Computed values

DFT-PBEsol predicts that the Nb_Ta (q = 0) defect in TaNbRu4Co2 (P4/mmm) (supercell size: 32 atoms) has an electronic density of states near the Fermi level (within about 0.4 eV) of 1.060 states/eV per atom.
DFT (LDA) gives the Ir_Pt defect (next to 3 Ag and 9 Pt) in Pt3Ag2 (P-3m1) (1/21 substitution) an electronic density of states near the Fermi level (within about 0.4 eV) of 0.853 states/eV per atom.
DFT (LDA) predicts that W substituting for Ti (site 3 of 3) in Ti5Pd (Cmmm) (5% W) has an electronic density of states near the Fermi level (within about 0.4 eV) of 1.387 states/eV per atom.
rev-vdW-DF2 predicts that In4GaAlSb6 (C2) has an electronic density of states near the Fermi level (within about 0.4 eV) of 0.409 states/eV per atom.